First-principles data

Compound, Symmetry, System, Method, Defect formation energy at mid-gap [eV]
Cu2CdGeTe2S2, C2, "Mg on Cu's site, in the growth that favours it most", r2SCAN with HSE06 band edges, 0.82